compound	symmetry	method	result
TiNiGa	P6_3/mmc	r²SCAN	unscreened plasma energy of free electrons 3.40 eV; least unscreened plasma energy over polarisations 3.21 eV; lowest plasmon 16.99 eV; sunlight absorbed by an opaque piece 44 %; daylight through a 10 nm film 25 %; width of hyperbolic range 0.00 eV
CaRhIrAl2	P4/nmm	r²SCAN	unscreened plasma energy of free electrons 4.02 eV; least unscreened plasma energy over polarisations 3.04 eV; lowest plasmon 15.38 eV; plasmonic quality −ε1/ε2 at 633 nm 0.20; sunlight absorbed by an opaque piece 39 %; daylight through a 10 nm film 22 %
Mg2ZrRh3	P-3m1	r²SCAN	unscreened plasma energy of free electrons 4.57 eV; least unscreened plasma energy over polarisations 4.30 eV; lowest plasmon 13.71 eV; plasmonic quality −ε1/ε2 at 633 nm 0.12; sunlight absorbed by an opaque piece 41 %; daylight through a 10 nm film 26 %
LaTi2Rh2	I4/mmm	r²SCAN	unscreened plasma energy of free electrons 3.28 eV; least unscreened plasma energy over polarisations 2.56 eV; lowest plasmon 11.07 eV; sunlight absorbed by an opaque piece 45 %; daylight through a 10 nm film 24 %; width of hyperbolic range 0.00 eV
V5Mn4Co	P4/mmm	r²SCAN	unscreened plasma energy of free electrons 3.50 eV; least unscreened plasma energy over polarisations 2.60 eV; lowest plasmon 15.85 eV; sunlight absorbed by an opaque piece 44 %; daylight through a 10 nm film 21 %; width of hyperbolic range 0.00 eV
Ca2Pt4Al3Si	P-4m2	r²SCAN	unscreened plasma energy of free electrons 3.82 eV; least unscreened plasma energy over polarisations 2.75 eV; lowest plasmon 15.22 eV; plasmonic quality −ε1/ε2 at 633 nm 0.86; sunlight absorbed by an opaque piece 33 %; daylight through a 10 nm film 33 %
Mg2NbPt3	P4/mmm	r²SCAN	unscreened plasma energy of free electrons 5.92 eV; least unscreened plasma energy over polarisations 5.84 eV; lowest plasmon 16.19 eV; plasmonic quality −ε1/ε2 at 633 nm 0.57; sunlight absorbed by an opaque piece 34 %; daylight through a 10 nm film 26 %
CaLaCuGe	F-43m	r²SCAN	unscreened plasma energy of free electrons 2.72 eV; lowest plasmon 8.95 eV; sunlight absorbed by an opaque piece 46 %; daylight through a 10 nm film 22 %; mean interband ε2 from 800 to 2500 nm 22
Ba3Au2In9	Immm	r²SCAN	unscreened plasma energy of free electrons 3.50 eV; least unscreened plasma energy over polarisations 3.30 eV; lowest plasmon 10.36 eV; plasmonic quality −ε1/ε2 at 633 nm 0.26; sunlight absorbed by an opaque piece 36 %; daylight through a 10 nm film 20 %
Y4ZnN2S	P-6m2	r²SCAN	unscreened plasma energy of free electrons 2.52 eV; least unscreened plasma energy over polarisations 0.78 eV; lowest plasmon 13.67 eV; sunlight absorbed by an opaque piece 57 %; daylight through a 10 nm film 54 %; width of hyperbolic range 0.09 eV
La2Ir3AuSi4	P-4m2	r²SCAN	unscreened plasma energy of free electrons 4.14 eV; least unscreened plasma energy over polarisations 2.02 eV; lowest plasmon 16.14 eV; plasmonic quality −ε1/ε2 at 633 nm 0.30; sunlight absorbed by an opaque piece 42 %; daylight through a 10 nm film 40 %
CoBe3	I4/mmm	r²SCAN	unscreened plasma energy of free electrons 4.76 eV; least unscreened plasma energy over polarisations 3.43 eV; lowest plasmon 21.01 eV; sunlight absorbed by an opaque piece 47 %; daylight through a 10 nm film 23 %; width of hyperbolic range 0.19 eV